Within transition-state theory on r²SCAN+rVV10, (1-ethyl-1,4-cyclohexadiene)(ethylbenzene)ruthenium adsorbed on a full inhibitor layer of trimethoxy(propyl)silane (bound by Si(nPr)(OMe)3 → SiC6H15O3* + ½ H2; 1.9 per nm²), less one molecule per cell, on clean Ru(0001) (1.57 nm² slab cell, gas phase at 10 Pa) (remark: not checked against measurements; with estimated vibrations) is found to have a log10 of the equilibrium fractional coverage by the intact molecule, ignoring reactions (250 °C) of 0.0.
Within transition-state theory on optB88-vdW//r²SCAN+rVV10, tricarbonyl(trimethylenemethane)ruthenium adsorbed on a full inhibitor layer of aniline (bound by aniline → C6H6N* + ½ H2; 2.6 per nm²) on clean Mo(110) (1.54 nm² slab cell, gas phase at 10 Pa) (remark: not checked against measurements; with estimated vibrations) is found to have a log10 of the equilibrium fractional coverage by the intact molecule, ignoring reactions (250 °C) of -8.7.
HfCl4 adsorbed on a full inhibitor layer of aniline (bound by aniline → C6H6N* + H*; 1.4 per nm²) on dried a-SiO₂ with strained, exposed Si sites and 1.4 free OH/nm² (1.45 nm² slab cell, gas phase at 10 Pa) was studied in transition-state theory on ωB97M-V//r²SCAN+rVV10 (remark: not checked against measurements; one patch of a glass that a learned potential made; the slab has a lower form; with estimated vibrations), where its log10 of the equilibrium fractional coverage by the intact molecule, ignoring reactions (250 °C) equals -0.8.
Within transition-state theory on HSE06-D3(BJ)//r²SCAN+rVV10, tetrakis(ethylmethylamido)hafnium adsorbed on a full inhibitor layer of aniline (bound by aniline + OH* → C6H6N* + H2O; 4.2 per nm²) on amorphous HfO₂ with 6.7 OH/nm² (1.19 nm² slab cell, gas phase at 10 Pa) (remark: not checked against measurements; crowded by its periodic images; one patch of a glass that a learned potential made; with estimated vibrations) is found to have a log10 of the equilibrium fractional coverage by the intact molecule, ignoring reactions (250 °C) of -8.9.